Calculated properties

When HfV2N3 in P-3m1, No. 164 (at the lattice parameters of HfZr2N3) is calculated with DFT-r2SCAN, the net magnetization is 0.20 μB per atom.

We ran WC on O3-NaTiS2 in R-3m, No. 166 and found that its net magnetization is 0.12 μB per atom.

We ran DFT-r2SCAN on BaMn2Bi2 in I4/mmm (+3.6% biaxial strain in the (100) plane) and found that its net magnetization is 0.00 μB per atom.

When Fe6PtCo in P4/mmm, No. 123 is calculated with DFT-PBE, the net magnetization is 2.30 μB per atom.

When BeCo2O3 in Imm2 (-3% biaxial strain in the (001) plane) is calculated with DFT-PBE, the net magnetization is 0.00 μB per atom.

We ran DFT-HSE06 on PbGeMo2Te6 in R3, No. 146 (biaxially strained by +3% in the (0001) plane) and found that its net magnetization is 0.43 μB per atom.

We ran vdW-DF-cx on Sr2MnMoO6 in Fm-3m, No. 225 (pressure: 4.5 GPa) (remark: doubtful) and found that its net magnetization is 0.13 μB per atom.

We ran SCAN on PtRhCo2 in R-3m, No. 166 and found that its net magnetization is 1.23 μB per atom.

When V3Mn3Sn2 in Pm is calculated with DFT (LDA), the net magnetization is 0.34 μB per atom.

We ran PW91 on Fe2CoPd in P-6m2, No. 187 and found that its net magnetization is 1.83 μB per atom.

We ran revPBE on CuZr in Pm-3m (-3% biaxial strain in the (111) plane) and found that its net magnetization is 0.18 μB per atom.

When VNbO4 in I4_1md, No. 109 (ferromagnetic order) is calculated with RPBE, the net magnetization is 0.33 μB per atom.

When Na3CrCo2O6 in C2/m, No. 12 is calculated with DFT-r2SCAN, the net magnetization is 0.25 μB per atom.

We ran DFT-PBE on Mg7Ti in P-6m2, No. 187 (biaxially strained by +1.5% in the (0001) plane) and found that its net magnetization is 0.18 μB per atom.

We ran PBE+U on Na2CrNiO4 in Imma, No. 74 and found that its net magnetization is 0.50 μB per atom.

We ran DFT-PBE on SrScFeMnO6 in R3, No. 146 and found that its net magnetization is 0.80 μB per atom.

When rutile MnF2 in P4_2/mnm, No. 136 (biaxially strained by +1.2% in the (001) plane) is calculated with PW91 (remark: not the ground state), the net magnetization is 1.67 μB per atom.

When Mn6AlBSb in P-6, No. 174 (ferromagnetic order) is calculated with SCAN, the net magnetization is 1.99 μB per atom.

We ran PBE+D3(BJ) on Ti2Cl3I3 in Pm (+1.5% uniaxial strain along [010]) and found that its net magnetization is 0.01 μB per atom.

When CaMnPBr in Pmm2, No. 25 (at the lattice parameters of CaMnAsBr) is calculated with DFT-PBEsol, the net magnetization is 1.23 μB per atom.

We ran DFT-PBE on CrFe3O6 in R3, No. 146 and found that its net magnetization is 0.20 μB per atom.

We ran DFT (LDA) on Fe2PBr in R-3m, No. 166 and found that its net magnetization is 0.48 μB per atom.

We ran LDA (VWN) on Co2FeCd in Fm-3m, No. 225 (at the lattice parameters of Co2FeAl) and found that its net magnetization is 1.20 μB per atom.

When Fe7CoNi6 in P4/mmm, No. 123 is calculated with DFT-PBEsol, the net magnetization is 1.59 μB per atom.